Computed values

formula, symmetry, theory, remark, net magnetic moment [μB per atom]
BaPtZn, P6₃/mmc, r2SCAN meta-GGA, -, 0.00
rock-salt lutetium monosulfide, Fm3̄m, GGA-PBE, -, 0.00
Be₂Ni₃F₁₃, P1̄, r2SCAN+U, the magnetic order is undecided, 0.17
V₂MoCl₇, C2/m, r2SCAN+U+rVV10, -, 0.00